Relaxed structures from a DFT study of the gas-phase addition WOF4 + HCOOH → W(HCOO)(OH)F4

They can include metastable forms and fragments. Learned potentials proposed many of the starting structures.

A free molecule (1 C, 4 F, 2 H, 3 O and 1 W atoms, singlet), relaxed in ωB97X-D3(BJ):
11
pbc="F F F"
W -0.585 0.138 -0.601
F 0.697 -0.056 -1.924
F -0.636 -1.721 -0.486
F -1.89 -0.024 -1.903
F -1.927 0.183 0.675
O -0.523 1.949 -0.708
H -0.487 2.903 -0.791
O 2.202 -0.618 2.293
C 1.38 -0.894 1.481
H 1.037 -1.916 1.224
O 0.732 0.055 0.738

The reactants' complex (1 C, 4 F, 2 H, 3 O and 1 W atoms, singlet), relaxed in ωB97X-D3(BJ):
11
pbc="F F F"
W 0.618 0.038 -1.167
F -1.058 0.669 -1.654
F 1.937 -0.761 -0.135
F -0.516 -1.475 -0.359
F 0.874 -1.002 -2.651
O 1.488 1.406 -1.596
O 0.109 0.95 0.693
C -0.578 0.573 1.663
H -0.691 1.255 2.521
O -1.18 -0.548 1.772
H -1.002 -1.104 0.912

A free molecule (1 C, 4 F, 2 H, 3 O and 1 W atoms, singlet), relaxed in ωB97X-D3(BJ):
11
pbc="F F F"
W 0.057 0.053 -0.516
F 0.077 1.822 -1.039
F 1.828 0.104 -0.022
F -1.78 0.017 -0.436
F 0.134 -1.801 -0.799
O 0.273 -0.061 -2.376
H 0.332 -0.967 -2.714
O -0.142 -0.89 1.421
C -0.237 0.214 2.033
H -0.362 0.259 3.128
O -0.18 1.248 1.319
